First-principles data

- CaLu2O4 (space group Pnma): r2SCAN0 total (electronic + ionic) dielectric constant 26
- chalcopyrite BeSiAs2 (space group I-42d): r2SCANh total (electronic + ionic) dielectric constant 10
- wurtzite AlN (space group P63mc): r2SCANh total (electronic + ionic) dielectric constant 8 [observed: static permittivity 8.8 (wurtzite)]
- Ga2TeS2 (space group I41md): r2SCANh total (electronic + ionic) dielectric constant 8
- BaSnO2 (space group P21/c): HSE06 total (electronic + ionic) dielectric constant 18
- Ba2ZnTeO6 (space group C2/m): r2SCANh total (electronic + ionic) dielectric constant 18
- SrZn2O3 (space group Cmc21): r2SCANh total (electronic + ionic) dielectric constant 9
- LiCuO (space group I4/mmm): r2SCAN total (electronic + ionic) dielectric constant 8
- CsCr(SO4)2 (space group C2/m): r2SCAN+U, with HSE06's ε∞ total (electronic + ionic) dielectric constant 6
- Ga3VO7 (space group R3m): r2SCAN total (electronic + ionic) dielectric constant 10
- Cu2ZnSiSe4 (copper zinc silicon selenide) (space group Pmn21): r2SCANh total (electronic + ionic) dielectric constant 9
- cubic disodium tungstate: r2SCANh total (electronic + ionic) dielectric constant 6 [observed: static permittivity 5.6 (ceramic, microwave frequency)]
- ordered Mg0.2Zn0.8Se (space group P3m1): HSE06 total (electronic + ionic) dielectric constant 9
- Na4Cu3FeO8 (space group R-3m): r2SCAN+U, with HSE06's ε∞ total (electronic + ionic) dielectric constant 13
- Ca2PbO4 (calcium orthoplumbate) (space group Pbam): r2SCAN total (electronic + ionic) dielectric constant 14
- Dy2VO5 (space group Pnma): r2SCAN+U, with PBEsol+U's ε∞ total (electronic + ionic) dielectric constant 13
- LaAuO2 (space group P63/mmc): HSE06 total (electronic + ionic) dielectric constant 12
- BaZnO2 (barium zincate) (space group P3121): r2SCAN+rVV10 total (electronic + ionic) dielectric constant 13
- Y3MnO7 (space group C2221): r2SCAN, with HSE06's ε∞ total (electronic + ionic) dielectric constant 18
- MgNiGe2O6 (space group R3): r2SCAN+U, with HSE06's ε∞ total (electronic + ionic) dielectric constant 10
- CaV2O6 (calcium metavanadate) (space group C2/m): r2SCAN total (electronic + ionic) dielectric constant 11 [observed: static permittivity 10.2 (monoclinic, ceramic, microwave frequency, 95.5% dense)]
- Ag2SiO3 (silver metasilicate) (space group P212121): r2SCAN total (electronic + ionic) dielectric constant 9
- Mn2FeCr3O8 (space group R-3m): r2SCAN+U, with HSE06's ε∞ total (electronic + ionic) dielectric constant 11
- Zr3SnO8 (space group P1): r2SCAN total (electronic + ionic) dielectric constant 19